When Ba₂Sr₂Cu₂MgScO₅TeSeF(001) surface (P4/nmm) is calculated with r²SCAN+rVV10, the semilocal electron affinity is -0.41 eV and the semilocal ionisation energy is 1.40 eV.
We ran r²SCAN on Sc₂Os(201) surface (Pnma) and found that its work function is 3.27 eV.
We ran r²SCAN on D019 Fe₃Ge (P6₃/mmc) and found that its energy of formation is -0.04 eV per atom.
When ZrTaRu2 (Fm-3m) is calculated with r²SCAN+rVV10 (remark: the magnetic order is undecided), the net moment is 0.07 μB per atom.
When Ac₂BeO₄ (P2₁/c) is calculated with HSE06, the calculated band gap is 5.48 eV.
We ran r²SCAN+rVV10 on CdSiAsP(013) surface (I2₁2₁2₁) and found that its surface energy is 0.90 J/m².
When Si₃₇C₃₅ (P3m1) is calculated with r²SCAN, the volume is 10.6 Å³ per atom.
We ran r²SCAN on Sc₂Pt₂SnSb(201) surface (P4̄m2) and found that its surface energy is 1.48 J/m².
We ran r²SCAN on LiSn₄Se₈ (C2/m) and found that its density is 5.38 g/cm³, its energy above competing phases is 27 meV/atom, its cohesive energy is 3.21 eV/atom and its states at Fermi level is 0.25 per eV per atom.
We ran PBEsol on Ta₃AlSi₅(201̄) surface (C2) and found that its work function is 4.39 eV.
We ran r²SCAN on CaAuSb (F4̄3m) (elements: metals) and found that its energy of the cheapest swap of two unlike atoms is 3.59 eV.
We ran r²SCAN on HfVO₄ (Cmmm) and found that its shear modulus is 117 GPa and its Young's modulus is 303 GPa.